Within MACE-MPA-0 (machine-learned potential), La6LuSc (space group Pmm2) (1/1 SL) is found to have a volume of 34.5 Å³ per atom.
Within r²SCAN, Ti2TaNbCu4 (space group P4/mmm) is found to have a volume of 14.6 Å³ per atom.
NiPdGe2 (space group Pmn21) (2 + 2 superlattice) was studied in vdW-DF-cx, where its volume equals 14.8 Å³ per atom.
Sr4TeSe3 (space group Pm-3m) was studied in PET-OMat-S (machine-learned potential), where its volume equals 33.1 Å³ per atom.